Formula  Space group  Case  Functional  Remark  Result
(213) twin GB in NiSi (MnP prototype)  -  -  r2SCAN  -  d_min(Ni-Ni) 2.53 angstrom; shortest Ni-Si contact 2.24 angstrom; d_min(Si-Si) 2.49 angstrom
Σ51 (117)[1-10] symmetric tilt grain boundary in fluorite NiSi2  -  -  r2SCAN  a lower structure may exist; may depend on the cell's size  d_min(Ni-Ni) 2.54 angstrom; shortest Ni-Si contact 2.21 angstrom; d_min(Si-Si) 2.32 angstrom
NiAl (nickel monoaluminide)  No. 221  in compression along [110], other stresses relaxed  r2SCAN  -  shortest interatomic distance d(Ni–Ni) at the highest stress for pairs that were neighbours before straining 2.65 angstrom; length of the longest original Ni–Ni bond at the stress maximum 3.28 angstrom; shortest interatomic distance d(Al–Al) at the highest stress for pairs that were neighbours before straining 2.65 angstrom; length of the longest original Al–Al bond at the stress maximum 3.28 angstrom; smallest nickel–aluminum separation at maximum stress between atoms that were neighbours at zero strain 2.42 angstrom; d_max(Ni–Al) at peak stress over pairs that are neighbors at zero strain 2.56 angstrom